Simulation summary

We ran PBEsol ΔSCF on r2SCAN+rVV10 geometries on a C atom (in a molecule with no bond to the surface; bonded to 2 H and 2 C; one of 2 alike) of intact adsorbed (1,3-cyclohexadiene)(methylcyclopentadienyl)iridium on (101) face of alpha-cristobalite SiO2 carrying 4.9 hydroxyls per square nanometre as single silanols (coverage = 0.61/nm2) (remark: its lab check passed, but had no case like this) and found that its core-level C 1s binding energy (from the vacuum level of the adsorbate-free surface, calibrated to one measured line) is 290.03 eV.